{"formula": "diamond cubic Si", "sg": "Fd-3m", "case": "interstitial Mo, charge +1, spin 1/2, about C3v symmetry, nucleus: Si with 4 Si at 2.35 to 2.36 Å, 4.52 Å from the atom with the most spin, mean of 3 alike", "xc": "r2SCAN on HSE06 geometries", "remark": "sensitive to the k-mesh", "spin density integrated over the atom's Voronoi cell [electrons]": 0.002}